Computed values

r2SCAN predicts that Ta3C2N (P3m1) has a calculated density of 14.64 g/cm³, an energy above the convex hull of competing phases of 48 meV per atom, a cohesive energy of 8.18 eV atom⁻¹ and a DOS at EF of 0.19 per eV per atom.